DFT results

BiSbAs₂O₈ (space group Pm)
functional: rVV10
shortest O nearest-neighbour distance: 1.702 Å
d_max from O to its first coordination shell: 1.747 Å

Mg₂InVO₆ (space group Cc)
functional: r2SCAN
shortest O nearest-neighbour distance: 1.714 Å
d_max from O to its first coordination shell: 2.152 Å

HfTiO4 (space group C2/m)
functional: PBE
remark: doubtful
shortest O nearest-neighbour distance: 1.871 Å

SiO₂ (space group C2)
functional: PBEsol
shortest O nearest-neighbour distance: 1.620 Å
d_max from O to its first coordination shell: 1.652 Å

MgZn3O4 (space group Cm)
functional: PBE
shortest O nearest-neighbour distance: 1.978 Å
d_max from O to its first coordination shell: 2.016 Å

Ce₃ZrO₈ (space group C2/c)
functional: PBEsol
shortest O nearest-neighbour distance: 2.088 Å
d_max from O to its first coordination shell: 2.758 Å

HfZr2SiO8 (space group C2/m)
functional: PBEsol
shortest O nearest-neighbour distance: 1.820 Å
d_max from O to its first coordination shell: 2.114 Å

tetragonal perovskite BaTiO₃, +1.6% (110) biaxial strain, out-of-plane dimension fixed
functional: r2SCAN
remark: doubtful
shortest O nearest-neighbour distance: 1.824 Å
d_max from O to its first coordination shell: 2.323 Å

GeO₂ (space group C2/c)
functional: PBEsol
shortest O nearest-neighbour distance: 1.722 Å
d_max from O to its first coordination shell: 1.758 Å

MgCd₄O₅ (space group Cm)
functional: PBEsol
shortest O nearest-neighbour distance: 1.972 Å
d_max from O to its first coordination shell: 2.194 Å

HfSn3O8 (space group Pm)
functional: PBE
shortest O nearest-neighbour distance: 1.928 Å
d_max from O to its first coordination shell: 2.157 Å

NaFeO₂ (space group C2/m)
functional: PBE
shortest O nearest-neighbour distance: 2.043 Å
d_max from O to its first coordination shell: 2.108 Å

monoclinic HfMo₂O₈ (space group C2/c)
functional: PBEsol
shortest O nearest-neighbour distance: 1.692 Å
d_max from O to its first coordination shell: 2.393 Å

Ta2O5 (space group C2/m)
functional: PBE
shortest O nearest-neighbour distance: 1.866 Å
d_max from O to its first coordination shell: 2.090 Å

HfMo2TiO8 (space group P2/m)
functional: r2SCAN
shortest O nearest-neighbour distance: 1.973 Å
d_max from O to its first coordination shell: 2.094 Å

Al₂TaNbO₈ (space group Cm)
functional: PBE
shortest O nearest-neighbour distance: 1.787 Å
d_max from O to its first coordination shell: 2.195 Å

MnCoW2O8 (space group P2)
functional: PBEsol
shortest O nearest-neighbour distance: 1.817 Å
d_max from O to its first coordination shell: 2.122 Å

Na₃Cu₅O₄ (space group Cm)
functional: PBEsol
shortest O nearest-neighbour distance: 1.781 Å
d_max from O to its first coordination shell: 1.862 Å

GeSi₃O₈ (space group C2/m)
functional: PBEsol
shortest O nearest-neighbour distance: 1.762 Å
d_max from O to its first coordination shell: 1.900 Å

LaYO₃ (space group Cm)
functional: LDA
shortest O nearest-neighbour distance: 2.192 Å
d_max from O to its first coordination shell: 2.598 Å

MgCu2TiO4 (space group C2/m)
functional: PBE
shortest O nearest-neighbour distance: 1.842 Å
d_max from O to its first coordination shell: 2.126 Å

NbWV₂O₈ (space group P2/m)
functional: PBE
shortest O nearest-neighbour distance: 1.932 Å
d_max from O to its first coordination shell: 2.031 Å

TaVO₅ (space group P2₁/m), shear strain of +3.6% between the [100] and [010] directions
functional: PBE+D3(BJ)
shortest O nearest-neighbour distance: 1.584 Å

Hf₂TiVO₈ (space group Cm)
functional: r2SCAN
shortest O nearest-neighbour distance: 1.666 Å
d_max from O to its first coordination shell: 2.511 Å

Li₄GeCO₆ (space group C2)
functional: r2SCAN
shortest O nearest-neighbour distance: 1.274 Å
d_max from O to its first coordination shell: 1.955 Å

B-phase VO₂
functional: PBE
shortest O nearest-neighbour distance: 1.693 Å
d_max from O to its first coordination shell: 2.108 Å

BaSrZr2O6 (space group Pmm2), +1.5% biaxial strain in the (001) plane
functional: r2SCAN
remark: doubtful
shortest O nearest-neighbour distance: 2.065 Å

HfZrO₄ (space group Pc)
functional: r2SCAN
shortest O nearest-neighbour distance: 2.038 Å
d_max from O to its first coordination shell: 2.258 Å

Rb₂TeO₃ (space group C2/m)
functional: PBEsol
shortest O nearest-neighbour distance: 1.869 Å
d_max from O to its first coordination shell: 1.873 Å

SnWO₅ (space group Pm)
functional: PBEsol
shortest O nearest-neighbour distance: 1.799 Å
d_max from O to its first coordination shell: 2.167 Å

CdZnO₂ (space group Cm)
functional: r2SCAN
shortest O nearest-neighbour distance: 1.959 Å
d_max from O to its first coordination shell: 2.241 Å

ZnSnO₃ (space group C2/m)
functional: PBEsol
shortest O nearest-neighbour distance: 1.910 Å
d_max from O to its first coordination shell: 2.195 Å